Computed values

compound; symmetry; theory; calculated least direct gap [eV]; calculated band gap with spin-orbit coupling [eV]
KTlFeCl5; #15; r2SCAN+U+rVV10; 2.04; 2.03